DFT results

Task: estimate the HSE06 + spin-orbit coupling result for holes in Ba2InO3Br [P4/nmm].
Answer: S at carrier concentration 1e+18 cm⁻³ and T = 900 K 643 uV/K, S at carrier concentration 1e+19 cm⁻³ and T = 900 K 445 uV/K, S at carrier concentration 1e+20 cm⁻³ and T = 900 K 248 uV/K and S at carrier concentration 1e+21 cm⁻³ and T = 900 K 78 uV/K

Task: estimate the HSE06 + spin-orbit coupling result for holes in Ba2TeSe [Pmmn].
Answer: S at carrier concentration 1e+18 cm⁻³ and T = 900 K 671 uV/K, S at carrier concentration 1e+19 cm⁻³ and T = 900 K 473 uV/K, S at carrier concentration 1e+20 cm⁻³ and T = 900 K 283 uV/K and S at carrier concentration 1e+21 cm⁻³ and T = 900 K 121 uV/K

Task: estimate the r2SCAN + spin-orbit coupling result for mobile electrons in monoclinic Li4Ca3Si2N6 [C2/m].
Answer: S at carrier concentration 1e+18 cm⁻³ and T = 900 K -635 uV/K, S at carrier concentration 1e+19 cm⁻³ and T = 900 K -437 uV/K, S at carrier concentration 1e+20 cm⁻³ and T = 900 K -242 uV/K and S at carrier concentration 1e+21 cm⁻³ and T = 900 K -79 uV/K

Task: estimate the r2SCAN + spin-orbit coupling result for p-type transport in tetragonal Ga2GeTe [I-42d] (remark: The undoped crystal's own electrons and holes change the coefficient by 10 μV/K or more up to 10¹⁸ per cm³ at 900 K, and the second set's often at heavier doping and lower temperature too. Those values hang on the gap, and on giving electrons and holes the same relaxation time. r2SCAN usually makes a gap too narrow. HSE06 gives these bands a gap of 1.00 eV).
Answer: S at carrier concentration 1e+18 cm⁻³ and T = 900 K 226 uV/K, S at carrier concentration 1e+19 cm⁻³ and T = 900 K 394 uV/K, S at carrier concentration 1e+20 cm⁻³ and T = 900 K 220 uV/K and S at carrier concentration 1e+21 cm⁻³ and T = 900 K 95 uV/K

Task: estimate the HSE06 + spin-orbit coupling result for holes in ZrTeO5 [C2/c].
Answer: S at carrier concentration 1e+18 cm⁻³ and T = 900 K 752 uV/K, S at carrier concentration 1e+19 cm⁻³ and T = 900 K 554 uV/K, S at carrier concentration 1e+20 cm⁻³ and T = 900 K 358 uV/K and S at carrier concentration 1e+21 cm⁻³ and T = 900 K 179 uV/K

Task: estimate the r2SCAN + spin-orbit coupling result for mobile electrons in rhombohedral PbZrO3 (lead(II) zirconate) [R-3c].
Answer: S at carrier concentration 1e+18 cm⁻³ and T = 900 K -681 uV/K, S at carrier concentration 1e+19 cm⁻³ and T = 900 K -483 uV/K, S at carrier concentration 1e+20 cm⁻³ and T = 900 K -291 uV/K and S at carrier concentration 1e+21 cm⁻³ and T = 900 K -131 uV/K

Q: What does HSE06 + spin-orbit coupling give for mobile electrons in tetragonal Al2SiO [I-42d]?
A: The S at carrier concentration 1e+18 cm⁻³ and T = 900 K is 19 uV/K, the S at carrier concentration 1e+19 cm⁻³ and T = 900 K is 14 uV/K and the S at carrier concentration 1e+20 cm⁻³ and T = 900 K is -31 uV/K.

Task: estimate the r2SCAN + spin-orbit coupling result for electrons in Na2LiAlH6 [Fm-3m].
Answer: S at carrier concentration 1e+18 cm⁻³ and T = 900 K -734 uV/K, S at carrier concentration 1e+19 cm⁻³ and T = 900 K -536 uV/K, S at carrier concentration 1e+20 cm⁻³ and T = 900 K -340 uV/K and S at carrier concentration 1e+21 cm⁻³ and T = 900 K -162 uV/K

Q: What does HSE06 + spin-orbit coupling give for p-type transport in tetragonal HfZr2Pd4Sb4 [I-42m]?
A: The S at carrier concentration 1e+18 cm⁻³ and T = 900 K is 248 uV/K, the S at carrier concentration 1e+19 cm⁻³ and T = 900 K is 507 uV/K, the S at carrier concentration 1e+20 cm⁻³ and T = 900 K is 326 uV/K and the S at carrier concentration 1e+21 cm⁻³ and T = 900 K is 144 uV/K.

Q: What does HSE06 + spin-orbit coupling give for p-type transport in monoclinic GaVO4 (gallium orthovanadate) [C2/m]?
A: The S at carrier concentration 1e+18 cm⁻³ and T = 900 K is 838 uV/K, the S at carrier concentration 1e+19 cm⁻³ and T = 900 K is 640 uV/K, the S at carrier concentration 1e+20 cm⁻³ and T = 900 K is 442 uV/K and the S at carrier concentration 1e+21 cm⁻³ and T = 900 K is 245 uV/K.

Task: estimate the r2SCAN + spin-orbit coupling result for p-type transport in monoclinic Sr2ZnAsN [P21/m] (remark: The undoped crystal's own electrons and holes change the coefficient by 10 μV/K or more up to 10¹⁸ per cm³ at 900 K, and the second set's often at heavier doping and lower temperature too. Those values hang on the gap, and on giving electrons and holes the same relaxation time. r2SCAN usually makes a gap too narrow. HSE06 gives these bands a gap of 1.50 eV).
Answer: S at carrier concentration 1e+18 cm⁻³ and T = 900 K 575 uV/K, S at carrier concentration 1e+19 cm⁻³ and T = 900 K 397 uV/K, S at carrier concentration 1e+20 cm⁻³ and T = 900 K 207 uV/K and S at carrier concentration 1e+21 cm⁻³ and T = 900 K 49 uV/K

Task: estimate the r2SCAN + spin-orbit coupling result for p-type transport in rhombohedral ZrSe2 (zirconium(IV) selenide) [R-3m] (remark: The undoped crystal's own electrons and holes change the coefficient by 10 μV/K or more up to 10¹⁹ per cm³ at 600 K and up to 10¹⁹ at 900 K, and the second set's often at heavier doping and lower temperature too. Those values, of which some even have their sign reversed, hang on the gap, and on giving electrons and holes the same relaxation time. r2SCAN usually makes a gap too narrow. HSE06 gives these bands a gap of 0.71 eV).
Answer: S at carrier concentration 1e+18 cm⁻³ and T = 900 K -22 uV/K, S at carrier concentration 1e+19 cm⁻³ and T = 900 K 124 uV/K, S at carrier concentration 1e+20 cm⁻³ and T = 900 K 237 uV/K and S at carrier concentration 1e+21 cm⁻³ and T = 900 K 97 uV/K